Calculated properties

1. Mn₆O (P3̄1m): CHGNet 0.3.0 (machine-learned potential) (remark: doubtful: it relaxed to a cell whose proportions differ from the given one's by over 8%) volume 10.3 Å³ per atom
2. ordered Cd₀.₆Hg₀.₂Zn₀.₂Se (Cm): DFT (PBEsol) volume 27.0 Å³ per atom
3. KOs₂S₆ (Fd3̄m): r²SCAN+rVV10 volume 23.3 Å³ per atom
4. ordered Sn₁.₅Ge₁.₅N₄ (R3): PET-OMat-S (machine-learned potential) volume 13.6 Å³ per atom
5. PbTaAsO₆ (P312): MACE-MPA-0 (machine-learned potential) volume 14.3 Å³ per atom
6. InGa2AlSb4 (P1): MACE-MPA-0 (machine-learned potential) volume 31.3 Å³ per atom
7. WTe2 (Pmn21), -1% uniaxial strain along [010]: PBE+D3(BJ) volume 24.7 Å³ per atom
8. CuPt-ordered Ga2AsSb (R3m): PET-MAD-S 1.6 (machine-learned potential) volume 25.8 Å³ per atom
9. AlBN₂ (R3m): SCAN volume 8.2 Å³ per atom
10. beta-Sn₃N₄ (P6₃/m): DFT (PBEsol) volume 16.6 Å³ per atom
11. VBGe₂ (R3m): DFT (PBE) volume 17.4 Å³ per atom
12. inverse Heusler Ti₂CoSi, -2% biaxial strain parallel to (001): MACE-MPA-0 (machine-learned potential) volume 13.4 Å³ per atom
13. LiAgB₂ (P6̄m2), at 6 GPa: r2SCAN meta-GGA volume 11.0 Å³ per atom
14. CdSnTe2 (P-6m2): r²SCAN+rVV10 volume 40.4 Å³ per atom
15. TiV (P6̄m2): MEAM (force field) volume 16.4 Å³ per atom
16. ordered ZnSe₀.₅Te₀.₅ (R3m): Stillinger-Weber (force field) volume 25.6 Å³ per atom